First-principles data

- SiO2 on the polar faces of GaN, N atom (bonded to 1 Ge at 1.89 Å and 3 Ga at 1.91 to 1.98 Å; bonded to the added Ge; 1.6 Å into the GaN from the interface at the Ga face (0001) of GaN) at a Ga dangling bond (backed by three N) with Ge in place of the Ga (charge +1; spin moment 1 μB; 0.7 Å into the GaN from the interface at the Ga face (0001) of GaN) in a stack: PBEsol ΔSCF on HSE06 geometries (remark: atoms' shifts narrowly missed their lab check; one small model of the interface) initial-state part of ΔE$_{B}$(N 1s) w.r.t. the mean E$_{B}$ of interior sites in GaN with the defect absent 0.46 eV, screening contribution to the N 1s core-level shift, referenced to the average inside the GaN without the defect -0.01 eV
- bare NiSi(010), in the setting Pnma, whose b is the shortest axis, N atom (bonded to 2 C and Ta; N-C 1.45 to 1.46 Å, N-Ta 2.05 Å) of intact adsorbed Ta(NMe2)5, coverage 0.44 per nm²: r2SCAN ΔSCF on r2SCAN+rVV10 geometries (remark: not checked against measurements; the thin slab distorts; the surface is metastable, as it has a lower form; at best metastable, as a reacted form is lower) initial-state part of the N 1s shift (relative to N bonded to 2 C and Ta in gaseous Ta(NMe2)5, a mean over 5 such atoms, after adding the adsorbate-free surface's work function) 2.38 eV
- p(2×2) asymmetric-dimer phase of clean Si$_{0.5}$Ge$_{0.5}$(100), N atom (in N2, which has no bond to the surface; bonded to N; one of 2 alike) of reacted N2O (split into N2 (with no bond to the surface) and O (on Si)), surface coverage 0.82 nm⁻²: r2SCAN ΔSCF on r2SCAN+rVV10 geometries (remark: not checked against measurements; one random arrangement of the alloy; other products may be lower) ΔBE_initial(N 1s) vs N bonded to N in gas-phase N$_{2}$O 0.27 eV